- bare Si0.5Ge0.5(100), with buckled dimers (p(2×2)), surface Ge atom (bonded to 2 Si and Ge, and to Hf of the adsorbate; 0.2 Å below the adsorbate-free surface's top heavy atom) beside intact adsorbed Hf(NMe2)4, coverage 0.82 per nm²: PBEsol ΔSCF on r2SCAN+rVV10 geometries (remark: its lab check passed, but had no case like this; one random arrangement of the alloy; a 3p hole stands in for the 3d one; a bond of the surface opens) Ge 3d5/2 BE (vs. E_vac of the adsorbate-free surface, one-point calibration to experiment) 33.43 eV, Ge 3d5/2 CLS relative to the substrate component -0.50 eV